Computed values

| Formula | Space group | System | Method | Result |
|---|---|---|---|---|
| Mn2Ge | No. 189 | (10-10) surface plane, 11.1 Å film | DFT (r2SCAN) | work function 4.15 eV |
| SnGe3S2Se2 | No. 160 | - | DFT (PBEsol) | bulk modulus 49 GPa |
| Cu3Ti3O | No. 227 | Sb_Cu (6-fold site), 1 in 12 | SG4 | density of states within about 0.4 eV of the Fermi level 0.883 states/eV per atom |
| Cs2Al2P2O9 | P-1 | Ga substituting for Al, 1 in 4 | HISS | calculated widest gap near the Fermi level 7.588 eV; calculated gap between filled and empty levels 7.588 eV |
| Au3PtSc4 | No. 47 | V_Au (q = 0) (8-fold site), 32-atom cell | DFT (r2SCAN) | density of states within about 0.4 eV of the Fermi level 0.680 states/eV per atom |
| SnGe | No. 194 | (10-10) surface plane, 11.2 Å film, hydrogen-capped | DFT (PBEsol) | ionization potential 4.40 eV |
| Na5HCl3F | No. 8 | - | DFT (r2SCAN) | mean distance from F to its 6 nearest neighbours 2.463 Å; mean distance from Cl to its 6 nearest neighbours 2.743 Å |
| ZnCoY2 | No. 123 | (110) surface plane, 9.6 Å film | DFT (PBEsol) | net moment 0.00 μB per atom |